{"compound": "unsupported 8-cation-layer ZrO2 (-101) slab cleaved from the monoclinic P21/c phase", "system": "5 H2O(ads) per side per cell, cell area 35 Å²", "method": "r2SCAN+rVV10", "remark": "not checked against measurements; some molecules are loosely bound and turn easily; sensitive to the arrangement of H; the k-mesh can miss a band edge", "ionisation energy (mean of both faces) [eV]": 6.27, "electron affinity (mean of both faces) [eV]": 2.06, "theoretical band gap (counting any surface states) [eV]": 4.21}
{"compound": "unsupported 6-cation-layer Hf0.5Zr0.5O2 (001) slab cleaved from the monoclinic P21/c phase", "system": "Hf/Zr alternating plane by plane, ε_xx = ε_yy = +3%, unpassivated", "method": "r2SCAN+rVV10", "remark": "the same calculation in HSE06 missed its lab check; the k-mesh can miss a band edge", "ionisation energy (from the bulk band edge, mean of both faces) [eV]": 7.47}
{"compound": "a free-standing (011) film of 8 cation layers cut from polar orthorhombic (Pca21) HfO2", "system": "polar axis c, at +1.5% biaxial strain, bare", "method": "r2SCAN+rVV10", "remark": "the same calculation in HSE06 missed its lab check; it may have no barrier to the lower form; only metastable; the k-mesh can miss a band edge", "ionisation energy (from the bulk band edge, polarization's positive face) [eV]": 5.42, "ionisation energy (from the bulk band edge, polarization's negative face) [eV]": 7.14}